| crystal | system | method | remark | infrared intensity I⊥ (per cell, field perpendicular to the surface plane) [km/mol] |
|---|---|---|---|---|
| hydrogen-terminated Si(001) 2×1 surface | band of the Si-H stretch of SiH bonded to two Si (one mode per cell) at the reacting site after the step H* + H* → H2(g) (with both atoms from the first of two neighbouring top atoms that aren't dimerised (SiH-H and SiH-H); each site atom also has an outer H), 2.4 nm² cell | PBEsol | not checked against measurements; the product may have lower forms | 11 |
| amorphous SiO2 slab terminated with 2.1 O-Si(CH3)3 and 2.1 OH per nm² of surface | band of the rock of CH3 bonded to Si (mixed with the antisymmetric Si-C stretch of CH3 bonded to Si; motion of the slab's own bonds; the 3rd highest in wavenumber of 3 such; 10 modes per cell), 1.5 nm² cell | rev-vdW-DF2 | not checked against measurements; one small patch, and a learned potential made the glass; less sure, as it couples to atoms that were held | 15 |